Task: estimate the r2SCAN+rVV10 result for a surface Hf atom (bonded to 4 O, and to N of the adsorbate; 0.7 Å below the adsorbate-free surface's top heavy atom) beside intact adsorbed SiMe2(NMe2)2 on bare monoclinic HfO2(001) (coverage 0.95 per nm²) (remark: the surface is metastable, as it has a lower form; a bond of the surface opens).
Answer: minimum bond distance r_min(Hf–O) 1.92 angstrom, longest Hf–O bond length 2.16 angstrom and Hf(surface)-N(adsorbate) bond distance 2.32 angstrom